3C-SiC (F-43m) with Ti on 3.12% of the Si sites (1.5×10²¹ cm⁻³), periodic array of neutral dopants, at the undoped r2SCAN lattice, no spin-orbit coupling
functional: HSE06 on r2SCAN geometries
remark: not checked against measurements
mean energy of the second-lowest Ti d level in the conduction band (above the valence band edge): 4.33 eV
bottom of the second-lowest Ti d level in the conduction band (above the valence band edge): 4.18 eV
top of the second-lowest Ti d level in the conduction band (above the valence band edge): 4.41 eV
filling of the second-lowest Ti d level in the conduction band: 0.0 %
share on Ti of the second-lowest Ti d level in the conduction band: 42 %

4H-SiC (P63mc) doped with titanium to 1.3×10²¹ cm⁻³ (2.78% of the carbon sites), periodic array of neutral dopants, site beside 4 Si (quasi-cubic), at the undoped r2SCAN lattice, site symmetry m, no spin-orbit coupling
functional: HSE06 on r2SCAN geometries
remark: not checked against measurements
mean energy of the second-lowest Ti d level in the conduction band (above the valence band edge): 3.88 eV
bottom of the second-lowest Ti d level in the conduction band (above the valence band edge): 3.77 eV
top of the second-lowest Ti d level in the conduction band (above the valence band edge): 4.00 eV
filling of the second-lowest Ti d level in the conduction band: 0.0 %
share on Ti of the second-lowest Ti d level in the conduction band: 38 %